compound & symmetry & case & functional & remark & result & observed \\
\hline
a-InGaZnO$_4$ cooled at a rate of 270 × 10¹² K/s & - & In atom (bonded to 6 O; 3.03 Å from the defect) at an O vacancy holding two H (charge 0; as two H on metals; the missing O was bonded to 1 In, 1 Ga and 2 Zn; nearest metals Ga at 1.8 Å, Zn at 2.0 Å, In at 2.2 Å, Zn at 2.3 Å and In at 3.6 Å) & r²SCAN & not checked against measurements; a learned potential made the glass; with the core hole its sign may differ & initial-state contribution to the In 1s binding energy shift from the average over In atoms in the defect-free film 0.52 eV; In 1s BE shift (initial state only, same atom, defective minus pristine) 0.02 eV & - \\
monoclinic ZrO$_2$, space group P21/c, with Ba on 6.25% and W on 6.25% of cation sites & - & cell and ions relaxed to zero stress, single Zr$_{28}$Ba$_2$W$_2$O$_{64}$ SQS cell & LDA & - & ε$_r$^S (static, mean) 23.9; lowest principal static κ at fixed strain 19.7; middle eigenvalue of the static dielectric tensor at fixed strain 24.1; ε$_{max}$^S (static, largest principal value) 28.0 & - \\
amorphous WO$_3$, OH coverage 4.1 nm⁻² (native WOx model) & - & reaction O-H* + HfCp2Me2 → O-Hf(C5H5)Me2* + CpH (HfCp2Me2 = bis(cyclopentadienyl)dimethylhafnium), 1.46 nm² periodic slab model & r2SCAN+rVV10 & this method missed its lab check on barriers; a higher saddle may lie on the way; an unconfirmed saddle; one patch of a glass that a learned potential made & ΔE‡ (from the adsorbed state) 1.22 eV; E$_{TS}$ − E(separated reactants) 0.27 eV & - \\
amorphous Al2O3 with 7.2 OH per nm² & - & C atom (bonded to 2 H, C and S) of intact adsorbed EtSH, coverage 0.90 per nm² & HSE06 ΔSCF on r2SCAN+rVV10 geometries & its lab check passed, but had no case like this; one small patch, and a learned potential made the glass; the surface is metastable, as it has a lower form & BE(C 1s) relative to E$_{vac}$ of the surface prior to adsorption (single-line experimental calibration) 291.33 eV & - \\
Ru(0001) (clean surface) & - & reaction C2H5O* + H2 → EtOH + H* at a full inhibitor layer of ethanol (bound by EtOH → C2H5O* + ½ H2; 5.7 per nm²), 1.57 nm² periodic slab model & r2SCAN+rVV10 & this method missed its lab check on layers' densities and losses; a barrierless path may exist; a higher saddle may lie on the way; includes a rearrangement of the surface; the adsorbed molecule has a nearly broken bond & ΔE‡ (from the adsorbed state) 0.23 eV & - \\
gas-phase reaction LaCp2(NEt2) → LaCp2 + NEt2 & - & - & PBE0-D3(BJ) & not checked against measurements & DH_298 (bond dissociation enthalpy) 325.7 kJ/mol; reaction entropy at 298 K and 1 bar 177 J/(mol K) & - \\
gas-phase dissociative ionization e⁻ + TiCl3(NEtMe) → TiCl2(NEtMe) + Cl⁺ + 2 e⁻ & - & - & B2GP-PLYP-D3(BJ)//ωB97X-D3(BJ) & not checked against measurements & thermodynamic threshold energy at 0 K 17.25 eV & - \\
CH$_3$⁻ formation from HNiPr$_2$ by gas-phase DEA with loss of neutral CH$_3$CHNHCH(CH$_3$)$_2$ & - & parent molecule: diisopropylamine & B2GP-PLYP-D3(BJ)//ωB97X-D3(BJ) & not checked against measurements & thermodynamic threshold energy at 0 K 3.35 eV & - \\
pristine NiSi(010) in the Pnma setting with b as the smallest lattice parameter & - & O atom (bonded to C, and to Si of the surface) of intact adsorbed COS, coverage = 0.89/nm2 & r2SCAN ΔSCF on r2SCAN+rVV10 geometries & not checked against measurements; the thin slab distorts; the surface is metastable, as it has a lower form & O 1s core-level shift (CLS) from O bound to C in gas-phase COS after conversion to the vacuum scale by adding the adsorbate-free surface's work function -3.90 eV; initial-state term of ΔE$_B$(O 1s) relative to O attached to C in COS gas, after adding the work function Φ of the adsorbate-free surface -0.28 eV; final-state contribution to the O 1s core-level shift relative to O bonded to C in gas-phase COS, with the work function of the adsorbate-free surface added -3.62 eV & - \\
B$_3$Ru$_2$ & #194 & - & GGA-PBEsol & - & unit-cell edge length a 2.8925 angstrom; unit-cell parameter c 12.7397 angstrom & a = 2.904, c = 12.812 Å (W2B5 type, arc-melted, X-ray powder diffraction) \\
amorphous indium gallium oxide with an atomic In:Ga ratio of 1:1 & - & O atom (bonded to 2 In and 1 Ga; 3.13 Å from the defect) at an O vacancy holding one H (charge +1; as H on metal; the missing O was bonded to 3 In and 1 Ga; nearest metals Ga at 1.8 Å, In at 2.3 Å, In at 2.4 Å, Ga at 3.2 Å and In at 3.3 Å) & LAK on r2SCAN geometries & such values missed their lab check; a learned potential made the glass & C_Q(¹⁷O) 5.28 MHz & - \\
N–Pb pair (neutral atoms, isolated) & - & μ < 0 if Pb is δ−, lowest-energy electronic solution found & scalar-relativistic r2SCAN & - & dipole moment at a separation of 1.8 Å 3.58 D; dipole moment at a separation of 2 Å 3.62 D & - \\
second transition state in the aqueous cleavage of the Si-Br bond of Si(SiH3)3-Br (a cluster model of silicon after a halogen's etch) by water & - & 3 further explicit waters, in pure water, associative path; at this point: Si-Br breaks and H transfer & ωB97M-V/SMD//B3LYP-D4 & - & Wiberg index of the scissile Si–Br bond to the leaving group 0.17; net atomic charge of the silicon centre from intrinsic atomic orbitals 0.40 e; intrinsic atomic orbital (IAO) charge of the departing bromine -0.74 e & - \\
pre-reactive complex for the oxidative addition reaction IrCl(CO)$_2$ + SiH$_2$Cl$_2$ → Ir(SiH$_2$Cl)Cl$_2$(CO)$_2$ in the gas phase & - & total electron spin 0 & ωB97X-D3(BJ) & - & entropy change from the isolated reactants at 298 K and 1 bar -175.5 J/(mol K); chlorine–silicon interatomic distance for the additional bond joining the reactants 2.86 angstrom; Mayer bond order (MBO) of the additional Cl–Si bond linking the reactants 0.23; net charge of the first reactant fragment from Hirshfeld population analysis -0.13 e & - \\
Mo(N(CH3)2)4 adsorbed on Mo(110) precovered with 14.3 Si per nm² & - & 1.75 nm² cell & rev-vdW-DF2 & includes a transfer of charge that depends on the cell, and is probably overstated & maximum Mo-N bond length within the adsorbate 1.95 angstrom; d(C–N) in the adsorbate 1.46 angstrom & - \\
TaCl$_5$ on the bare p(2×2)-reconstructed Si(100) surface with buckled dimers & - & coverage 0.85 per nm², reacted: split into TaCl4 (on Si) and Cl (on Si), 1 Ta-Cl bond opened & HSE06-D3//r2SCAN+rVV10 & the same calculation in r2SCAN+rVV10 missed its lab check; other products may be lower & adsorption energy with surface reaction, referenced to the gas-phase molecule (exothermic negative) -2.77 eV & - \\
aqueous equilibrium [Ru(H2O)6]³⁺ + P2O7⁴⁻ ⇌ [Ru(P2O7)(H2O)4]⁻ + 2 H2O & - & ligand, in any protonation state: pyrophosphate & ωB97M-V/C-PCM//B3LYP-D4 with no outer waters & the same calculation in ωB97M-V/SMD missed its lab check & log₁₀ K$_{bind}$ (25 °C) 76.2 & - \\
SiH$_4$/GaP(110), clean surface & - & adsorbed without dissociation, 0.80/nm² & ωB97M-V//r2SCAN+rVV10 & the same calculation in r2SCAN+rVV10 missed its lab check & energy of adsorption, negative when adsorption is favorable -0.41 eV & - \\
a-In–Ga–Zn–O with cation ratio In:Ga:Zn = 3:1:2 & - & Zn atom (bonded to 4 O at 1.92 to 2.00 Å), quenched, defect-free, sample ID 4 & LAK on r2SCAN geometries & such values missed their lab check; a learned potential made the glass & ⁶⁷Zn quadrupole coupling constant (C_Q) 13.0 MHz & - \\
gas-phase dissociation of the weakly bound complex C$_2$F$_5$CH$_2$OH⁻ into CF$_3$CFCH$_2$OH and F⁻ & - & parent molecule: 2,2,3,3,3-pentafluoro-1-propanol & ωB97M-V//ωB97X-D3(BJ) & not checked against measurements & dissociation energy at 0 K 1.95 eV & - \\
amorphous In-Ga oxide (In:Ga = 3:1) & - & O atom (bonded to 1 In and 2 Ga; 2.72 Å from the defect) at interstitial H (charge -1; as H on metal; nearest metals Ga at 1.5 Å, In at 2.3 Å, In at 2.5 Å, In at 3.3 Å and Ga at 3.4 Å) & r²SCAN & not checked against measurements; a learned potential made the glass; usually not the lowest form at this charge; includes a lasting rearrangement of the glass; without the cell's charged background, about 0.2 eV higher per unit of positive charge; with the core hole its sign may differ & initial-state contribution to the O 1s binding energy shift from the average over O atoms in the defect-free film -0.10 eV; O 1s BE shift (initial state only, same atom, defective minus pristine) -0.12 eV & - \\
Si(nPr)Cl3 adsorbed on Si0.5Ge0.5(100)-(2×1), with one H on each dimer atom & - & coverage 0.82 per nm², intact & HSE06-D3//r2SCAN+rVV10 & not checked against measurements; one random arrangement of the alloy & energy of adsorption, negative when adsorption is favorable -0.58 eV & - \\
gaseous MoF4 & - & partial pressure 10 Pa in 100 Pa of N$_2$ & unimolecular rate theory on ωB97M(2)//PBE0-D3(BJ) & the same calculation in ωB97M-V missed its lab check on main-group rates & log10 of the upper limit to the total single-step unimolecular decomposition rate in s⁻¹ at 100 °C -44.5; log10 of the upper limit to the total single-step unimolecular decomposition rate in s⁻¹ at 200 °C -31.7; log10 of the upper limit to the total single-step unimolecular decomposition rate in s⁻¹ at 300 °C -23.4; log10 of the upper limit to the total single-step unimolecular decomposition rate in s⁻¹ at 400 °C -17.8 & - \\
gaseous PH2(NMe2) & - & name: (dimethylamino)phosphine & binary-encounter-Bethe (BEB) theory on Hartree-Fock orbitals with an ωB97M-V threshold & not checked against measurements & ionization rate constant K$_{iz}$ for Maxwellian electrons at T$_e$ = 2 eV 4.4e-16 m³/s; ionization rate constant K$_{iz}$ for Maxwellian electrons at T$_e$ = 3 eV 3e-15 m³/s; ionization rate constant K$_{iz}$ for Maxwellian electrons at T$_e$ = 5 eV 1.7e-14 m³/s; ionization rate constant K$_{iz}$ for Maxwellian electrons at T$_e$ = 10 eV 8.5e-14 m³/s & - \\
gas-phase dissociative electron attachment e⁻ + TiCpMe3 → TiCpMe2 + CH3⁻ & - & - & r2SCAN-D4//ωB97X-D3(BJ) & not checked against measurements & thermodynamic threshold energy at 0 K 2.51 eV & - \\
rutile TiO$_2$ supercell (12 formula units) containing 1 oxygen vacancy and 2 Dy substituting for Ti & - & most stable of the configurations tested, unstressed P1 structure, axes as in ideal rutile with a ≤ b & GGA-PBEsol & the same calculation in r2SCAN+rVV10 missed its lab check; the rutile cell is partly reconstructed; the rutile cell can't hold a distortion that may lower it; the cell is polar, so this may be a frozen ferroelectric's response; undoped rutile TiO2 comes out much too soft & wavenumber of the soft transverse optical phonon polarised along a 72 cm-1; frequency of the soft mode polarized along b 40 cm-1; soft-mode wavenumber along c 91 cm-1; ratio of the soft-mode dielectric strength to the ionic permittivity along a 0.11; fractional soft-mode contribution to ε$_{ion}$ along b 0.14; Δε$_{soft}$/ε$_{ion}$ along c 0.12 & - \\
La-doped polar orthorhombic HfO$_2$ (Pca2₁) with La on 6.25% of cation sites and charge-compensating vacancies on 1.56% of O sites & - & (111)-oriented film, ε = 0% (biaxial), one Hf$_{30}$La$_2$O$_{63}$ special quasirandom structure, monodomain, x1 along the long cell axis, x3 along P referenced to fluorite & r²SCAN & not checked against measurements & clamped-film piezoelectric coefficient d$_{33}$,f along the film normal -3.51 pm/V & - \\
gas-phase reaction Ir(acac)3 + NH3 → Ir(NH2)(acac)2 + Hacac & - & acac: acetylacetonato & ωB97M-V//PBE0-D3(BJ) & not checked against measurements & heat of reaction at 298 K (ΔH, negative if exothermic) 140.4 kJ/mol; ΔG$_r$ at 298 K and 1 bar 120 kJ/mol; ΔG$_r$ at 500 K and 1 bar 105 kJ/mol; ΔG$_r$ at 700 K and 1 bar 89 kJ/mol & - \\
alpha-quartz GeO2 & P3121 & interstitial B, in the lowest form on its migration path & GGA-PBEsol & not checked against measurements & relaxation volume at charge +1, Fermi level at the top of the valence band 13.4 Å^3; relaxation volume ΔV$_{rel}$ of the +1 charge state, Fermi energy at the conduction band edge 18.3 Å^3 & - \\
organosilicate glass (SiCOH) with one methyl group to each Si (modelled as Si22C22O33H66) & - & reaction Si-O + NH3 → Si-NH2 + H-O of one molecule with one Si-O bond, at one 1.63 Å bond picked for a low transition state, with the attacked Si bonded to 3 O and 1 C, and the leaving O to 2 Si at an angle of 140° to the bond & r2SCAN+rVV10 & not checked against measurements; the glass is a bond-switching model; other bonds change too & E(pre-reaction complex) − E(empty glass) − E(free molecule) 0.07 eV & - \\
V_O near the a-HfO$_2$/a-In$_3$GaZn$_2$O$_8$ interface & - & a-HfO$_2$ side, 3.4 Å from interface 1, site with 3 Hf nearest neighbors & HISS & one site in one model; one charge is only metastable; the defect moves or rebonds away from this site; not converged with the cell's size; a lower structure may be missing; the same calculation in HSE06 missed its lab check & +2/+1 trap level above the valence band edge of amorphous In$_3$GaZn$_2$O$_8$ 4.47 eV; +2/0 trap level above the valence band edge of amorphous In$_3$GaZn$_2$O$_8$ 4.10 eV & - \\
gas-phase dissociative ionization e⁻ + GaH2(NHtBu) → GaH(NHtBu) + H⁺ + 2 e⁻ & - & - & PBE0-D3(BJ)//ωB97X-D3(BJ) & not checked against measurements & thermodynamic threshold energy at 0 K 16.95 eV & - \\